DFT results

We ran r2SCAN+rVV10 on the reaction Si2H6(g) → SiH3* + SiH3* (dissociative adsorption) at the two atoms of one dimer (bare As and bare As) on clean InAs(001)(2×4)-β2 (outermost-layer dimer, 2.96 nm² slab cell) and found that its distance between Si and As at the transition state, the shorter of two bonds the reaction forms is 2.38 Å, its TS bond distance Si-As, longer of the two bonds formed in the reaction is 2.87 Å, its d(Si–Si) at the TS (bond cleaved) is 2.85 Å and its lower bound on ν‡ (imaginary mode, absolute value) is 181 cm^-1.